Simulation summary

1. Ni3FeMn2 in P4/mmm, tetragonal: PBEsol Hill-averaged shear modulus GH 119.4 GPa, aggregate Young's modulus Y (VRH) 302.7 GPa, C11 404.3 GPa, C12 49.71 GPa, C13 172.5 GPa, C33 368.7 GPa
2. CoMn4Ta5 in P4/mmm, tetragonal: MACE-MPA-0 (machine-learned potential) Hill-averaged shear modulus GH 96.95 GPa, aggregate Young's modulus Y (VRH) 255.9 GPa, C11 404.2 GPa, C12 170.3 GPa, C13 162.6 GPa, C33 340.0 GPa
3. Ru2CaBGe2 in P4/mmm, tetragonal: PET-OMAD-S (machine-learned potential) Hill-averaged shear modulus GH 89.26 GPa, aggregate Young's modulus Y (VRH) 220.8 GPa, C11 350.3 GPa, C12 75.52 GPa, C13 47.27 GPa, C33 244.2 GPa
4. YSc4GaN6 in P3m1, on the lattice of YSc4InN6: r2SCAN Hill-averaged shear modulus GH 90.74 GPa, aggregate Young's modulus Y (VRH) 230.6 GPa, C11 338.0 GPa, C12 105.2 GPa, C13 60.15 GPa
5. RbSbF4 in C2: PBEsol Hill-averaged shear modulus GH 7.04 GPa, aggregate Young's modulus Y (VRH) 18.64 GPa, isotropic aggregate VP 2.585 km/s, polycrystalline transverse sound velocity 1.319 km/s, Debye temperature derived from elastic moduli 163.8 K
6. ZnCd3Te4 in R3m, rhombohedral: SevenNet-l3i5 (machine-learned potential) Hill-averaged shear modulus GH 13.24 GPa, aggregate Young's modulus Y (VRH) 35.42 GPa, C11 57.40 GPa, C12 27.38 GPa, C13 23.49 GPa, C33 63.38 GPa
7. TlSrO6Br in P312, trigonal: LDA Hill-averaged shear modulus GH 35.34 GPa, aggregate Young's modulus Y (VRH) 94.05 GPa, C11 185.3 GPa, C12 116.8 GPa, C13 54.41 GPa
8. Ga2Pd4Mg3 in P-3m1, trigonal: PET-MAD-S 1.6 (machine-learned potential) Hill-averaged shear modulus GH 31.68 GPa, aggregate Young's modulus Y (VRH) 86.27 GPa, C11 176.8 GPa, C12 87.74 GPa, C13 56.98 GPa, C33 180.0 GPa
9. VPbO3 in Pnma, orthorhombic, using the CaVO3 cell parameters: PBEsol Hill-averaged shear modulus GH 125.4 GPa, aggregate Young's modulus Y (VRH) 329.3 GPa, VRH Poisson's ratio 0.313, isotropic aggregate VP 6.884 km/s, polycrystalline transverse sound velocity 3.588 km/s, Debye temperature derived from elastic moduli 546.9 K
10. MoW5Ta in Fmm2, orthorhombic: EAM (force field) Hill-averaged shear modulus GH 135.4 GPa, aggregate Young's modulus Y (VRH) 350.9 GPa, VRH Poisson's ratio 0.295, isotropic aggregate VP 5.144 km/s, polycrystalline transverse sound velocity 2.772 km/s, Debye temperature derived from elastic moduli 364.9 K
11. Co3Fe3Mn2Hf4 in C2/m, monoclinic: MACE-MPA-0 (machine-learned potential) Hill-averaged shear modulus GH 65.99 GPa, aggregate Young's modulus Y (VRH) 173.9 GPa, total energy with respect to the P-1-ordered phase 1.564 meV atom⁻¹, VRH Poisson's ratio 0.318, isotropic aggregate VP 4.633 km/s, polycrystalline transverse sound velocity 2.395 km/s
12. Sn3Si5 in Pmm2: PET-OMAD-S (machine-learned potential) Hill-averaged shear modulus GH 28.92 GPa, aggregate Young's modulus Y (VRH) 75.44 GPa, VRH Poisson's ratio 0.304, empirically estimated Vickers hardness 4.367 GPa, isotropic aggregate VP 4.980 km/s, polycrystalline transverse sound velocity 2.641 km/s
13. In2AlMnEu in P4/mmm, tetragonal: PET-OMat-S (machine-learned potential) Hill-averaged shear modulus GH 29.25 GPa, aggregate Young's modulus Y (VRH) 75.03 GPa, C11 176.6 GPa, C12 -0.97 GPa, C13 1.82 GPa, C33 159.5 GPa
14. TiSnBr6 in C2/m, monoclinic: rev-vdW-DF2 Hill-averaged shear modulus GH 10.38 GPa, aggregate Young's modulus Y (VRH) 26.48 GPa, VRH Poisson's ratio 0.276
15. In4Al3N7 in R3m: PET-OMAD-S (machine-learned potential) Hill-averaged shear modulus GH 122.0 GPa, aggregate Young's modulus Y (VRH) 302.9 GPa, C11 376.0 GPa, C12 132.3 GPa, C13 75.76 GPa, C33 431.9 GPa
16. CdMnSe2 in R3m: SevenNet-0+D3(BJ) (machine-learned potential) (remark: not the ground state) Hill-averaged shear modulus GH 10.38 GPa, aggregate Young's modulus Y (VRH) 29.16 GPa, C11 67.80 GPa, C12 45.99 GPa, C13 39.69 GPa, C33 74.96 GPa
17. InAl2Ga2Sb3As2 in Cm: SevenNet-l3i5 (machine-learned potential) Hill-averaged shear modulus GH 20.54 GPa, aggregate Young's modulus Y (VRH) 53.88 GPa, VRH Poisson's ratio 0.311, empirically estimated Vickers hardness 3.102 GPa, isotropic aggregate VP 3.954 km/s, polycrystalline transverse sound velocity 2.069 km/s
18. NiGeO3 in R32, rhombohedral: rigid-ion Morse (force field) Hill-averaged shear modulus GH 102.0 GPa, aggregate Young's modulus Y (VRH) 263.3 GPa, C11 347.9 GPa, C12 147.7 GPa, C13 119.0 GPa, C33 417.5 GPa
19. AgAuS in Ima2, P1 order with 50% unlike pairs: PET-OMat-S+D3(BJ) (machine-learned potential) Hill-averaged shear modulus GH 11.61 GPa, aggregate Young's modulus Y (VRH) 31.23 GPa, largest normal-mode wavenumber at the simulation cell's Brillouin-zone center 317.8 cm⁻¹, VRH Poisson's ratio 0.345, isotropic aggregate VP 2.400 km/s, polycrystalline transverse sound velocity 1.169 km/s
20. MoHfS2Te2 in P-6m2, hexagonal: BEEF-vdW Hill-averaged shear modulus GH 14.94 GPa, aggregate Young's modulus Y (VRH) 36.97 GPa, C11 117.6 GPa, C12 39.11 GPa, C13 1.63 GPa, C33 11.27 GPa
21. C4H14F2CoN2O6 in P21/c: PET-OMat-S (machine-learned potential) Hill-averaged shear modulus GH 5.50 GPa, aggregate Young's modulus Y (VRH) 14.53 GPa, VRH Poisson's ratio 0.321, isotropic aggregate VP 3.435 km/s, polycrystalline transverse sound velocity 1.763 km/s, Debye temperature derived from elastic moduli 280.9 K
22. Hg2STe in Pmc21, orthorhombic: PBEsol Hill-averaged shear modulus GH 13.60 GPa, aggregate Young's modulus Y (VRH) 37.33 GPa, VRH Poisson's ratio 0.372, isotropic aggregate VP 2.928 km/s, polycrystalline transverse sound velocity 1.320 km/s, Debye temperature derived from elastic moduli 142.9 K
23. AlRuBi2O6 in R-3, rhombohedral: MACE-MPA-0 (machine-learned potential) Hill-averaged shear modulus GH 46.92 GPa, aggregate Young's modulus Y (VRH) 123.7 GPa, C11 202.8 GPa, C12 125.5 GPa, C13 58.77 GPa, C33 157.9 GPa
24. CrIr2Zn in P4/mmm: MACE-MPA-0 (machine-learned potential) Hill-averaged shear modulus GH 113.8 GPa, aggregate Young's modulus Y (VRH) 297.3 GPa, C11 481.1 GPa, C12 96.13 GPa, C13 208.2 GPa, C33 321.2 GPa